First-principles data

Task: estimate the r2SCAN meta-GGA result for Cl at the Σ9 (114)[1-10] symmetric tilt grain boundary in bcc W (substituting on the most compressed W site, one solute atom per 0.85 nm²) (remark: this method missed its lab check; the solute relaxes over 1 Å off that site).
Answer: impurity segregation energy with respect to the substitutional position in bulk W (negative = attractive) -2.29 eV